| formula | symmetry | case | theory | remark | result | lab value |
|---|---|---|---|---|---|---|
| ordered Ge₀.₅Sn₀.₅O₂ | Cmmm | neutral germanium monovacancy, 24-site supercell | AM05 | - | calculated widest band gap in the vicinity of the Fermi level 1.540 eV; calculated HOMO-LUMO energy gap ΔEHL 0.000 eV | - |
| rutile-type SiO₂ | - | (110) surface, 8.9 Å slab | HSE06@PBE | - | IP 9.09 eV | SiO2 (amorphous): ionisation energy 9.4 eV |
| Sn₂P₂IBr | Cm | - | rev-vdW-DF2 | doubtful | directionally averaged hole effective mass (harmonic mean) 0.604 m₀ | - |
| HfS2 | P63mc | sheet, 1 layer | DFT-HSE06 | - | E_vac − E_CBM 4.90 eV | - |
| AuCuSb₂ | P-3m1 | (10-10) surface, 7.5 Å slab | PET-MAD-S 1.6 (machine-learned potential) | - | surface energy 0.34 J m⁻² | - |
| ordered PtTe₀.₅S₁.₅ | - | sheet | rSCAN | doubtful: it includes the strain energy of another functional's geometry | enthalpy of mixing from the two-dimensional end members PtTe₂ and PtS₂ of the same structure type 21.83 meV per atom | - |
| NbWSe₄ | Pmn2₁ | - | DFT (LDA) | - | calculated band gap 0.00 eV | - |
| Bi4Sb2Te9 | C2/m | - | PET-OMAD-S+D3(BJ) (machine-learned potential) | - | atomic volume 30.9 A^3/atom | - |
| Zr₂TaC₂N | I4/mmm | (001) surface, 20.5 Å slab | DFT-r2SCAN | - | surface energy 1.75 J m⁻² | - |
| BaSrZr2O6 | Imm2 | Cl substituting for O (site 2 of 3), 8.33% Cl | DFT-PBEsol | - | cell parameter a 5.857 Å; unit-cell edge length b 8.670 Å; unit-cell parameter c 5.889 Å; mean dopant–neighbour distance over the 2 closest atoms 2.492 Å; relative change in mean atomic volume 5.428 % | - |
| Cs₂HgS₂ | Pbam | - | DFT-PBEsol | - | cell parameter a 7.914 Å; unit-cell edge length b 10.10 Å; unit-cell parameter c 4.519 Å; density 4.878 g/cm3; average nearest-neighbor distance ⟨dNN⟩ 2.808 Å; ⟨dNN⟩ for S 2.311 Å | - |
| CoNiB2 | P21/m | (100) surface, 7.4 Å film | DFT-PBEsol | - | average nearest-neighbor distance ⟨dNN⟩ 1.907 Å; film thickness (nucleus to nucleus) 6.116 Å; min. internuclear distance 1.704 Å | - |